| Formula | Space group | System | Theory | Remark | Lowest optical phonon frequency at Γ (imaginary shown as negative) [1/cm] |
|---|---|---|---|---|---|
| tetragonal intermetallic Ta4CuGa | No. 97 | - | LDA | - | 83.29 |
| monoclinic intermetallic CoPt3 | No. 12 | under biaxial strain of +3.6% in the (001) plane, other dimensions fixed | MEAM (force field) | - | 81.53 |
| tetragonal intermetallic VFe3 | No. 139 | - | r2SCAN | doubtful | 169.9 |
| trigonal In2Ga2PAs3 | No. 156 | +3.6% strain applied along the [0001] axis | r2SCAN | - | 41.33 |
| rhombohedral AlSe (aluminum monoselenide) | No. 166 | using the AlTe cell parameters | vdW-DF2 | - | 66.48 |
| rhombohedral intermetallic Mn3Fe5 | No. 155 | - | PET-OMat-S (machine-learned potential) | - | 142.7 |
| tetragonal intermetallic Mg4ScAg | No. 123 | - | MACE-MPA-0 (machine-learned potential) | - | 75.83 |
| tetragonal intermetallic PdMn8 | No. 139 | using the PdNi8 cell parameters | PET-OMat-S (machine-learned potential) | - | 130.9 |
| PbSbO2F | P21/m | - | rVV10 | - | 45.00 |
| cubic intermetallic Ni3Ag | No. 221 | - | SevenNet-0 (machine-learned potential) | - | 93.15 |
| trigonal CsGaAsH | No. 156 | using the CsGaPH cell parameters | PBEsol | - | 69.39 |
| orthorhombic intermetallic Sr2AgHg | No. 38 | - | PBEsol | - | 62.95 |